DFT results

Crystal & Space group & System & Functional & Remark & Workfunction [eV] \\
\hline
(001)-oriented V$_3$Cu$_2$ surface & I4/mmm & 20.6 Å thick & DFT-HSE06 & - & 4.51 \\
Cu$_2$MoCl$_6$ & R3 & nanosheet, 1-layer & r2SCAN+D3(BJ) & - & 6.00 \\
(110)-oriented Co$_2$CuAl$_3$ surface & P4/mmm & 4.0 Å thick & DFT-r2SCAN & - & 4.71 \\
(010)-oriented SrLa$_5$Ag$_6$ surface & Cmmm & 8.0 Å thick & SOGGA & - & 2.90 \\
(11$\bar{2}$0)-oriented Ni$_6$In$_2$SnSb surface & P$\bar{6}$m2 & 4.1 Å thick & DFT-PBEsol & - & 4.49 \\
O3-CoO$_2$ & - & nanosheet, 1-layer & rVV10 & - & 7.81 \\
Mn$_2$Ga$_2$Si & - & slab model of the (0001) surface, approximately 10 Å thick, indexed in the ordered unit cell, with Al on the outermost Ga sites & DFT (LDA) & - & 4.14 \\
(100)-oriented Au$_4$Cu$_3$ surface & I4/mmm & 4.4 Å thick & optPBE-vdW & - & 4.88 \\
(110)-oriented Ti$_4$TaRu surface & C2/m & 11.6 Å thick & DFT-PBEsol & - & 3.50 \\
(100)-oriented Pt$_3$Ni$_7$ surface & C2/m & 12.8 Å thick & DFT-r2SCAN & - & 4.61 \\
YPd$_2$Au$_8$ & - & slab model of the (100) surface, approximately 7 Å thick, indexed in the ordered unit cell, with Ag on the outermost Au sites & DFT-r2SCAN & - & 4.51 \\
(110)-oriented ordered Mg$_{0.5}$Zn$_{0.5}$Sc surface & P4mm & 6.6 Å thick & AM05 & - & 2.59 \\
NbSeTe & R3m & nanosheet, 1-layer & r2SCAN+D3(BJ) & doubtful & 5.43 \\
(10$\bar{1}$0)-oriented RhGe$_4$ surface & P3$_1$21 & 3.6 Å thick & HISS & - & 4.82 \\
(11$\bar{2}$0)-oriented NbRuGe surface & P$\bar{6}$m2 & 6.4 Å thick & DFT-PBEsol & - & 4.56 \\
(110)-oriented Ti$_4$Co$_5$Cu surface & P4/mmm & 8.4 Å thick & DFT-HSE06 & - & 4.44 \\
(10$\bar{1}$0)-oriented Ti$_2$TaRu$_6$Al$_3$ surface & P$\bar{3}$m1 & 11.1 Å thick & DFT-HSE06 & - & 4.13 \\
La3Al2Sn2 & Immm & (100) surface, 11.0 Å film & DFT-PBEsol & - & 3.60 \\
Ta3W4Mo2 & P-3m1 & (10-10) surface, 7.8 Å film & DFT-HSE06 & - & 4.03 \\
HfZrCSi & P4/mmm & (110) surface, 10.0 Å film & DFT-HSE06 & doubtful & 4.64 \\
(001)-oriented Ru$_6$Al$_5$P surface & Immm & 12.5 Å thick & HSE12s & - & 4.74 \\
Pd3Au & I4/mmm & (100) surface, 5.9 Å film & v2-sregTM & - & 5.19 \\
(100)-oriented LaAuN surface & P4/nmm & 9.1 Å thick & DFT-r2SCAN & - & 2.91 \\
(110)-oriented Au$_5$Cu$_4$Ge surface & P4/mmm & 8.8 Å thick & DFT-r2SCAN & - & 4.92 \\